Computed values

1. Ga6Te3SeS2, sheet: DFT-r2SCAN (remark: doubtful: it includes the strain energy of another functional's geometry) mixing enthalpy ΔH_mix with respect to Ga2TeSe and Ga2TeS in the same 2D structure -1.770 meV per atom